Simulation summary

crystal & symmetry & theory & total magnetic moment per atom [Bohr magnetons per atom] \\
\hline
Ga3FeY & #221 & r2SCAN & 0.00 \\
V5Sn3Li4O16 & #1 & r²SCAN+U & 0.32 \\
Cu4Ag3F12 & #12 & r²SCAN+U & 0.00 \\
CuPt15Ni4 & #123 & r2SCAN & 0.00 \\